Simulation summary

Compound	Case	Theory	Bond order (Wiberg) of the Si–Br linkage to the departing fragment	IAO-derived charge of the silicon center [e]	Partial charge on the leaving bromine from intrinsic atomic orbital analysis [e]	Wiberg bond index (WBI) for the incipient Si–O bond
first transition state in the aqueous cleavage of the Si-Br bond of Si(SiH3)3-Br (a cluster model of silicon after a halogen's etch) by water	1 further explicit water, in pure water, associative path; at this point: Si-O forms	ωB97M-V/SMD//B3LYP-D4	0.67	0.19	-0.45	0.15